Simulation summary

crystal & symmetry & case & functional & result \\
\hline
PdAgF$_4$ & C2/m & - & PBEsol+SOC & DOS within ~0.2 eV of E$_F$ 0.431 states/eV per atom \\
Sn2MoSe2Te4 & P3m1 & - & DFT (LDA) & DOS within ~0.2 eV of E$_F$ 0.486 states/eV per atom \\
MnPd$_2$PtNi$_4$ & P4/mmm & - & DFT-HSE06 & DOS within ~0.2 eV of E$_F$ 0.292 states/eV per atom; spin polarization around the Fermi energy -8.27 %; Voigt–Reuss–Hill shear modulus 66.64 GPa; aggregate Young's modulus Y (VRH) 172.6 GPa; elastic stiffness c11 191.4 GPa; elastic stiffness c12 127.0 GPa \\
BeHgCuTe$_3$ & Imm2 & - & DFT-r2SCAN & DOS within ~0.2 eV of E$_F$ 0.371 states/eV per atom \\
WAl8 & I4/mmm & -1% biaxial strain in the (001) plane & DFT (LDA) & DOS within ~0.2 eV of E$_F$ 0.488 states/eV per atom; strain-induced change in total energy 1.775 meV/atom; mean in-plane stress (negative in compression) -1.877 GPa \\
SnGe$_4$C & Cm & - & DFT-r2SCAN & DOS within ~0.2 eV of E$_F$ 0.088 states/eV per atom \\
Mg$_3$Sc$_2$Co$_2$ & C2/m & - & DFT-r2SCAN & DOS within ~0.2 eV of E$_F$ 0.627 states/eV per atom \\
lithium nickelate & I4$_1$/amd & - & DFT-PBEsol & DOS within ~0.2 eV of E$_F$ 0.305 states/eV per atom \\
BaSr$_2$Ca$_3$ & P4/mmm & - & TM & DOS within ~0.2 eV of E$_F$ 1.547 states/eV per atom \\
YPdSi & P63/mmc & - & DFT-PBEsol & DOS within ~0.2 eV of E$_F$ 0.633 states/eV per atom; Voigt–Reuss–Hill shear modulus 48.35 GPa; aggregate Young's modulus Y (VRH) 126.2 GPa; elastic stiffness c11 225.9 GPa; elastic stiffness c12 101.6 GPa; elastic stiffness c13 88.57 GPa \\
Cu$_2$ZnSi$_2$ & C2/m & +2% biaxial strain in the (001) plane & r²SCAN+D4 & DOS within ~0.2 eV of E$_F$ 0.307 states/eV per atom \\
HfNi$_3$Si$_4$ & Pm & - & SOGGA & DOS within ~0.2 eV of E$_F$ 0.394 states/eV per atom \\